An O atom (neighbours Zn at 1.95 Å (which has 3 O), Zn at 2.09 Å (3 O), In at 2.15 Å (5 O), In at 2.18 Å (5 O); 2.77 Å from the defect) at an O vacancy holding one H (charge -1; as H on metal; the missing O was bonded to 1 In and 3 Zn; nearest metals Zn at 1.7 Å, In at 2.0 Å, Zn at 2.3 Å, Zn at 3.1 Å and Zn at 3.2 Å) in low-density non-crystalline InGaZnO4 (mass density 4.75 g/cm³) was studied in HSE06 on r²SCAN geometries (remark: such values missed their lab check; a learned potential made the glass; it may ionize in a larger cell; metals trap two of the electrons, and in HSE06 such forms are almost never as stable as charge +1; the sign means little, as η is near 1), where its electric quadrupole coupling constant C_Q of the O-17 nucleus equals 2.17 MHz and its electric-field-gradient (EFG) asymmetry η equals 0.97. A C atom (bonded to 3 H and C; one of 4 alike) of intact adsorbed SiH3(NiPr2) on dried a-SiO2 slab with a free OH coverage of 1.4 nm⁻² and strained Si exposed at the surface (θ = 0.69 nm⁻²) was studied in r²SCAN+rVV10 (remark: one small patch, and a learned potential made the glass; the surface is metastable, as it has a lower form; at best metastable, as a reacted form is lower), where its min. C-H bond distance equals 1.08 angstrom, its longest C-H bond distance equals 1.09 angstrom, its internuclear distance of the carbon-carbon bond equals 1.52 angstrom and its vertical distance above the highest heavy atom of the adsorbate-free surface equals -0.3 angstrom.